HSE06 gives a N vacancy complexed with B incorporated on the Si sublattice in sinoite (N2OSi2) (charge -1, spin 1/2, about C1 symmetry, nucleus: B with 1 O at 1.42 Å and 2 N at 1.50 to 1.54 Å, part of the defect and with the most spin) (remark: this charge is never the stable one) a quadrupole coupling eQVzz/h of ¹¹B of 1.88 MHz, a field-gradient asymmetry η of 0.33, a net spin on the atom (in its Voronoi cell) of 0.280 electrons, a net s spin on the atom (in its PAW sphere) of 0.019 electrons and a net p spin on the atom (in its PAW sphere) of 0.106 electrons.

HSE06 gives P incorporated on the Si sublattice complexed with B incorporated on the Si sublattice in β-N4Si3 (space group No. 176) (charge +1, spin 1/2, about C1 symmetry, nucleus: B with 4 N at 1.56 to 1.71 Å, part of the defect, 1.71 Å from the atom with the most spin) (remark: the sign means little, as η is near 1) a quadrupole coupling eQVzz/h of ¹¹B of -1.05 MHz and a field-gradient asymmetry η of 0.93.

r²SCAN on HSE06 geometries predicts that B on C's site next to a vacancy of C in C (space group Fd-3m) (charge 0, spin 1/2, about Cs symmetry, nucleus: B with 3 C at 1.55 Å, part of the defect, 2.69 Å from the atom with the most spin) (remark: may be spin-contaminated) has a quadrupole coupling eQVzz/h of ¹¹B of 5.00 MHz and a net spin on the atom (in its Voronoi cell) of -0.017 electrons.

HSE06 gives Al on Si's site next to B on Si's site in α-quartz SiO2 (space group P3221) (charge -1, spin 1/2, about C1 symmetry, nucleus: B with 4 O at 1.43 to 1.53 Å, part of the defect, 1.53 Å from the atom with the most spin) (remark: HSE06, which gave the structure, may spread the hole too far) a quadrupole coupling eQVzz/h of ¹¹B of 0.97 MHz, a field-gradient asymmetry η of 0.36, a net spin on the atom (in its Voronoi cell) of -0.014 electrons, a net s spin on the atom (in its PAW sphere) of -0.004 electrons and a net p spin on the atom (in its PAW sphere) of -0.013 electrons.

HSE06 gives a single vacancy complexed with a B substitutional in diamond cubic Si (charge -1, spin 1, about C3v symmetry, nucleus: B with 3 Si at 2.04 Å, part of the defect, 4.16 Å from the atom with the most spin) a quadrupole coupling eQVzz/h of ¹¹B of 4.33 MHz, a field-gradient asymmetry η of 0.00, a net spin on the atom (in its Voronoi cell) of -0.006 electrons and a net p spin on the atom (in its PAW sphere) of -0.001 electrons.

r²SCAN on HSE06 geometries predicts that an interstitial O atom complexed with B incorporated on the Si sublattice in 4H-CSi (space group No. 186) (4H polytype, charge 0, spin 1/2, on the hexagonal site of Si, about C1 symmetry, nucleus: B with 1 O at 1.38 Å and 2 C at 1.59 Å, part of the defect, 2.59 Å from the atom with the most spin) has a quadrupole coupling eQVzz/h of ¹¹B of 4.29 MHz and a net spin on the atom (in its Voronoi cell) of 0.016 electrons.

r²SCAN on HSE06 geometries predicts that interstitial H in BN (space group F-43m) (charge 0, spin 1/2, about C3v symmetry, nucleus: B with 1 H at 1.31 Å and 3 N at 1.51 Å, with the most spin) has a quadrupole coupling eQVzz/h of ¹¹B of -0.84 MHz and a net spin on the atom (in its Voronoi cell) of 0.392 electrons.

r²SCAN on HSE06 geometries predicts that B on Ge's site in alpha-quartz GeO2 (space group P3121) (charge 0, spin 1/2, about C1 symmetry, nucleus: B with 3 O at 1.37 to 1.38 Å, part of the defect, 2.53 Å from the atom with the most spin) has a quadrupole coupling eQVzz/h of ¹¹B of 3.34 MHz and a net spin on the atom (in its Voronoi cell) of -0.002 electrons.

HSE06 predicts that a Si vacancy complexed with B incorporated on the Si sublattice in zinc-blende GeSi (an ordered alloy, charge -1, spin 1, about Cs symmetry, nucleus: B with 4 Ge at 2.08 to 2.19 Å, part of the defect, 5.89 Å from the atom with the most spin) has a quadrupole coupling eQVzz/h of ¹¹B of 0.55 MHz, a field-gradient asymmetry η of 0.39, a net spin on the atom (in its Voronoi cell) of 0.007 electrons and a net p spin on the atom (in its PAW sphere) of 0.004 electrons.

DD-PBE0 on HSE06 geometries gives an interstitial B atom in baddeleyite-type HfO2 (charge +2, spin 1/2, about C1 symmetry, nucleus: B with 3 O at 1.44 to 1.48 Å and 3 Hf at 2.60 to 2.71 Å, part of the defect and with the most spin) (remark: this charge is never the stable one; the sign means little, as η is near 1) a quadrupole coupling eQVzz/h of ¹¹B of -0.33 MHz.